Calculations on MgAgInGa in R3m with r²SCAN yield an Ag 4d PDOS per atom integrated over occupied states of 9.8, an occupied Ag 4d band center relative to the Fermi level of -5.62 eV, an In 5s PDOS per atom integrated over occupied states of 1.3, an occupied In 5s band center relative to the Fermi level of -5.65 eV, an In 5p PDOS per atom integrated over occupied states of 2.3 and an occupied In 5p band center relative to the Fermi level of -3.42 eV.

Calculations on Y₆AsTe₃Se₂ in C2/m with r2SCAN+rVV10 yield a Re εr at 633 nm wavelength of -2.2 and an imaginary relative permittivity (2nk) at 633 nm of 6.0.

Calculations on Mo₂Ta₆Hf in C2/m with r²SCAN yield a Re εr at 633 nm wavelength of -1.6 and an imaginary relative permittivity (2nk) at 633 nm of 17.

With r²SCAN, we obtain for CuCoY₂Ge₄ in Amm2 a mean atomic volume of 18 Å³/atom.

With r²SCAN, we obtain for ZnCo₂Ti₅Zr₂ in P4/mbm a zirconium 4d density of states at the Fermi energy per eV per zirconium atom of 1.09, a titanium 3d density of states at the Fermi energy per eV per titanium atom of 1.12, a cobalt 3d density of states at the Fermi energy per eV per cobalt atom of 0.38 and a zinc 3d density of states at the Fermi energy per eV per zinc atom of 0.020.

With r²SCAN, we obtain for LiPdPtGa in I-4m2 a Re εr at 633 nm wavelength of -8.8 and an imaginary relative permittivity (2nk) at 633 nm of 15.

Calculations on MoIn₂CsF₈ in P-1 with r2SCAN+U yield an electric field gradient Vzz at Cs of -4.98 ×10²¹ V/m², an asymmetry parameter η of the Cs EFG tensor of 0.43, a Cs quadrupolar coupling magnitude of 0.413 MHz, a highest nuclear quadrupole resonance frequency of cesium of 0.087 MHz, an electric field gradient Vzz at In of -26.8 ×10²¹ V/m² and an asymmetry parameter η of the In EFG tensor of 0.26.

With r²SCAN, we obtain for In₂RuSc₂ in I4/mmm a scandium 3d density of states at the Fermi energy per eV per scandium atom of 0.44, a ruthenium 4d density of states at the Fermi energy per eV per ruthenium atom of 0.13, an indium 5s density of states at the Fermi energy per eV per indium atom of 0.083 and an indium 5p density of states at the Fermi energy per eV per indium atom of 0.38.

Calculations on Au2SnSb in P4/mmm with r²SCAN yield a bulk modulus B0 of 86 GPa.

With r²SCAN, we obtain for AlPd₂Sr in Pmmn a distance between the nearest palladium and aluminum atoms of 2.55 Å and a distance between the nearest strontium and palladium atoms of 3.24 Å.

With r²SCAN, we obtain for GaCa₃O in Pm-3m a distance between the nearest calcium and oxygen atoms of 2.39 Å and a distance between the nearest calcium and gallium atoms of 3.37 Å.

With r²SCAN, we obtain for ordered Ta₇W₀.₅Mo₀.₅ in P4/mmm (remark: metallic, and in good metals electrons carry most of the heat) a bulk-to-shear modulus ratio of 3.20, a longitudinal speed of sound of 4.27 km/s, a shear wave velocity of 2.01 km/s, an average elastic wave velocity vm of 2.26 km/s, a characteristic Debye temperature Θ of 258 K and a κ_min of 0.68 W m⁻¹ K⁻¹.

Calculations on Al₄AgSr₂Ge₃ in P-4m2 with r²SCAN yield a mean atomic volume of 22 Å³/atom.

Calculations on Nb4GaC3 in P63/mmc with r²SCAN yield a CIELAB lightness L* of 81, an a* value of 0.00, a CIELAB b* of 2 and a chroma C* of 2.

Calculations on BaSr4Pt in C2/c with r²SCAN (remark: metallic, and in good metals electrons carry most of the heat) yield a bulk-to-shear modulus ratio of 1.54, a longitudinal speed of sound of 2.51 km/s, a shear wave velocity of 1.48 km/s, an average elastic wave velocity vm of 1.64 km/s, a characteristic Debye temperature Θ of 133 K and a κ_min of 0.23 W m⁻¹ K⁻¹.

With r²SCAN, we obtain for CrMgSe₂ in P4/mmm an electric field gradient Vzz at Mg of 0.04 ×10²¹ V/m².

Calculations on Bi₂CmO₄At in P4/mmm with r²SCAN yield a heat of formation of -1.9 eV/atom.

Calculations on Sn₂Ca₃O₇ in Cmc2₁ with HSE yield a calculated minimum direct energy gap of 4.49 eV, a calculated SOC-corrected band gap of 4.45 eV and a calculated minimum direct band gap with spin-orbit coupling of 4.49 eV.

With r2SCAN+rVV10, we obtain for CsCuS6 in P-1 a bulk-to-shear modulus ratio of 2.15, a longitudinal speed of sound of 3.09 km/s, a shear wave velocity of 1.65 km/s, an average elastic wave velocity vm of 1.85 km/s, a characteristic Debye temperature Θ of 189 K and a κ_min of 0.42 W m⁻¹ K⁻¹.

With r²SCAN, we obtain for Ga₄Au₃PdLa₂ in P-4m2 an imaginary part of the dielectric constant due to interband transitions at 0.5 eV of 97, an imaginary part of the dielectric constant due to interband transitions at 0.75 eV of 51, an imaginary part of the dielectric constant due to interband transitions at 1 eV of 39, an imaginary part of the dielectric constant due to interband transitions at 1.25 eV of 24, an imaginary part of the dielectric constant due to interband transitions at 1.5 eV of 20 and an imaginary part of the dielectric constant due to interband transitions at 2 eV of 17.

With r²SCAN, we obtain for RhInMgO₄ in P4₁22 a heat of formation of -1.8 eV/atom.

Calculations on Sn₂SeCl₂ in R-3m with r2SCAN+rVV10 yield a Cl 3p-band center vs. VBM (occupied states) of -3.43 eV.

Calculations on Cu₂Ni₅Co in I4/mmm with r²SCAN yield a maximum sphere-projected spin moment of 2.12 Bohr magnetons.

With r2SCAN+rVV10, we obtain for Sr₅Sb₃ in P6₃/mcm (remark: metallic, and in good metals electrons carry most of the heat) a bulk-to-shear modulus ratio of 1.49, a longitudinal speed of sound of 3.75 km/s, a shear wave velocity of 2.24 km/s, an average elastic wave velocity vm of 2.47 km/s, a characteristic Debye temperature Θ of 223 K and a κ_min of 0.42 W m⁻¹ K⁻¹.

With r²SCAN, we obtain for Co₂ZrHfH₆ in Amm2 a bare plasma frequency ωpl of 2.31 eV, a vF,rms of 2.47 ×10⁵ m/s, a ρλ of 24.7 ×10⁻¹⁶ Ω m², a lowest Drude plasma frequency of 1.62 eV, a largest intraband plasma frequency of 2.62 eV and a resistivity–mean free path product along the best axis of 19.4 ×10⁻¹⁶ Ω m².

With r²SCAN, we obtain for InAuAg₂ in I4/mmm an abs. cross section per particle volume (small sphere in water, 400–700 nm) of 14 μm²/μm³ and an abs. cross section per particle volume (small sphere in water, 700–1350 nm) of 2.4 μm²/μm³.

Calculations on ZnNi₂ in P-3m1 with r²SCAN yield a Re εr at 633 nm wavelength of -8.5 and an imaginary relative permittivity (2nk) at 633 nm of 20.

With r²SCAN, we obtain for Ba3In2O5Te in P4/mmm a bulk-to-shear modulus ratio of 1.91, a longitudinal speed of sound of 4.49 km/s, a shear wave velocity of 2.49 km/s, an average elastic wave velocity vm of 2.77 km/s, a characteristic Debye temperature Θ of 305 K and a κ_min of 0.72 W m⁻¹ K⁻¹.

Calculations on Zn₂PtNiZr₂Mg₂ in P-4m2 with r²SCAN yield an electric field gradient Vzz at Mg of -0.09 ×10²¹ V/m², an asymmetry parameter η of the Mg EFG tensor of 0.37, a Mg quadrupolar coupling magnitude of 0.415 MHz, a highest nuclear quadrupole resonance frequency of magnesium of 0.121 MHz, an electric field gradient Vzz at Zr of 1.60 ×10²¹ V/m² and an asymmetry parameter η of the Zr EFG tensor of 0.98.

With r2SCAN+rVV10, we obtain for MgH₆S₄O₁₆ in P2₁/c a bulk modulus B0 of 24 GPa.

With r2SCAN+rVV10, we obtain for ZrAu₂RbCsTe₄ in P2 a Zr 4d PDOS per atom integrated over occupied states of 3.0, a Zr 4d-band center vs. VBM (occupied states) of -2.19 eV, a Te 5s PDOS per atom integrated over occupied states of 1.8, a Te 5s-band center vs. VBM (occupied states) of -11.01 eV, a Te 5p PDOS per atom integrated over occupied states of 4.7 and a Te 5p-band center vs. VBM (occupied states) of -2.35 eV.

Calculations on Y₄C₂Se in R-3m with r2SCAN+rVV10 yield a Re εr at 633 nm wavelength of 7.6 and an imaginary relative permittivity (2nk) at 633 nm of 7.3.